mTASK predicts that HgLiBr3 (space group C2/m) has a harmonic average of the effective mass of holes over crystal directions of 1.333 m_e. r²SCAN gives ordered CaS0.8Se0.2 (space group I4/mmm) a harmonic average of the effective mass of holes over crystal directions of 0.512 m_e, a G_VRH of 41.44 GPa, a Young's modulus (Voigt–Reuss–Hill average) of 100.8 GPa, a C11 of 111.7 GPa and a C12 of 42.79 GPa. GGA-PBEsol predicts that ZnAg2SiS2Te2 (space group C2) (remark: doubtful) has a harmonic average of the effective mass of holes over crystal directions of 0.305 m_e. r²SCAN gives Zn3PbHgS3Te2 (space group Cm) a harmonic average of the effective mass of holes over crystal directions of 0.369 m_e. LDA gives Ca4Po3Te (space group Pm-3m) a harmonic average of the effective mass of holes over crystal directions of 0.215 m_e, a G_VRH of 26.73 GPa, a Young's modulus (Voigt–Reuss–Hill average) of 65.78 GPa, a Γ-point frequency of the computational cell's topmost phonon branch of 171.3 cm⁻¹, a CaPo–CaTe mixing energy (Fm-3m endmembers as reference) of 4.474 meV atom⁻¹ and a ν (Hill average) of 0.231. LDA gives ZnMg2AsClI2 (space group Pm) (remark: doubtful) a harmonic average of the effective mass of holes over crystal directions of 0.346 m_e. r²SCAN predicts that HfZnSiO5 (space group C2/c) (remark: doubtful) has a harmonic average of the effective mass of holes over crystal directions of 3.140 m_e. r²SCAN gives Nb2Mg4O9 (space group P63/m) (remark: doubtful) a harmonic average of the effective mass of holes over crystal directions of 1.976 m_e. GGA-PBEsol gives SrBaGeSe4 (space group Pm) a harmonic average of the effective mass of holes over crystal directions of 0.362 m_e and a Γ-point frequency of the computational cell's topmost phonon branch of 292.6 cm⁻¹. LMBJ gives Na2RbTeH (space group P4/mmm) a harmonic average of the effective mass of holes over crystal directions of 0.917 m_e. r²SCAN predicts that GePtO4 (space group I41md) has a harmonic average of the effective mass of holes over crystal directions of 1.836 m_e. mBEEF gives Ba3SiSe5 (space group I4/mcm) a harmonic average of the effective mass of holes over crystal directions of 0.642 m_e. r²SCAN gives Nb2YKCs2O8 (space group P3m1) (remark: doubtful) a harmonic average of the effective mass of holes over crystal directions of 3.369 m_e. r²SCAN predicts that La2SSeH2 (space group P-3m1) has a harmonic average of the effective mass of holes over crystal directions of 0.952 m_e. TM gives Sn2CaTe3 (space group P-3m1) a harmonic average of the effective mass of holes over crystal directions of 0.129 m_e. LDA gives ZnCd3BeTe5 (space group R3m) a harmonic average of the effective mass of holes over crystal directions of 0.184 m_e. WC gives InCu2TlCl6 (space group R-3) (remark: doubtful) a harmonic average of the effective mass of holes over crystal directions of 4.737 m_e. GGA-PBEsol predicts that Fr4Na4Te3Se (space group I4mm) has a harmonic average of the effective mass of holes over crystal directions of 0.838 m_e, a G_VRH of 7.91 GPa, a Young's modulus (Voigt–Reuss–Hill average) of 20.49 GPa, a Γ-point frequency of the computational cell's topmost phonon branch of 184.1 cm⁻¹, a FrNaTe–FrNaSe mixing energy (P4/nmm endmembers as reference) of 6.631 meV atom⁻¹ and a ν (Hill average) of 0.295. GGA-PBEsol gives ZnAg2SiS2Se2 (space group C2) a harmonic average of the effective mass of holes over crystal directions of 0.983 m_e, a G_VRH of 20.05 GPa, a Young's modulus (Voigt–Reuss–Hill average) of 54.58 GPa, a ν (Hill average) of 0.361 and a polycrystalline longitudinal sound velocity of 4.257 km/s. HSE06+D3(BJ) gives InAt3 (space group C2/m) a harmonic average of the effective mass of holes over crystal directions of 0.903 m_e, a G_VRH of 9.24 GPa, a Young's modulus (Voigt–Reuss–Hill average) of 23.48 GPa and a ν (Hill average) of 0.271. HISS predicts that Ba2SrCa3As6 (space group R32) has a harmonic average of the effective mass of holes over crystal directions of 0.617 m_e and a BaCaAs2–SrCaAs2 mixing energy (P-6m2 endmembers as reference) of 6.400 meV atom⁻¹. MGGAC predicts that Na3Ba2CaP2Bi (space group Amm2) has a harmonic average of the effective mass of holes over crystal directions of 0.459 m_e. GGA-PBEsol predicts that CdRb2O2 (space group I4/mmm) has a harmonic average of the effective mass of holes over crystal directions of 1.944 m_e, a G_VRH of 11.89 GPa, a Young's modulus (Voigt–Reuss–Hill average) of 31.27 GPa, a C11 of 36.48 GPa and a C12 of 16.36 GPa. r²SCAN predicts that ScIn4N5 (space group I4/m) has a harmonic average of the effective mass of holes over crystal directions of 0.550 m_e. GFN1-xTB (tight binding) predicts that TiSi4C5 (space group P3m1) has a harmonic average of the effective mass of holes over crystal directions of 1.236 m_e, a G_VRH of 98.19 GPa, a Young's modulus (Voigt–Reuss–Hill average) of 251.7 GPa, a C11 of 368.3 GPa and a C12 of 128.9 GPa. GGA-PBEsol predicts that MgGeS2 (space group R-3m) has a harmonic average of the effective mass of holes over crystal directions of 0.770 m_e, a G_VRH of 45.50 GPa, a Young's modulus (Voigt–Reuss–Hill average) of 113.5 GPa, a C11 of 135.1 GPa and a C12 of 42.32 GPa. GGA-PBEsol gives AlKSi (space group P-6m2) (remark: doubtful: the gap is so narrow that the bands may be inverted) a harmonic average of the effective mass of holes over crystal directions of 0.446 m_e. MS-B86bl gives CdPbSrO2ICl (space group Cm) a harmonic average of the effective mass of holes over crystal directions of 1.244 m_e. r²SCAN+D3(BJ) predicts that RhNaRb2I6 (space group P-3m1) has a harmonic average of the effective mass of holes over crystal directions of 0.987 m_e and a Γ-point frequency of the computational cell's topmost phonon branch of 205.8 cm⁻¹. r²SCAN predicts that Ca4AsS2Cl (space group I4/mmm) has a harmonic average of the effective mass of holes over crystal directions of 0.563 m_e. rMS-RPBEl gives CdK4N2 (space group R-3m) (remark: doubtful) a harmonic average of the effective mass of holes over crystal directions of 4.173 m_e. r²SCAN gives Au4K2Rb4BrCl (space group Imm2) a harmonic average of the effective mass of holes over crystal directions of 0.312 m_e, a Γ-point frequency of the computational cell's topmost phonon branch of 128.1 cm⁻¹ and a Rb6Au4BrCl–K6Au4BrCl mixing energy (I4/mmm endmembers as reference) of 3.959 meV atom⁻¹.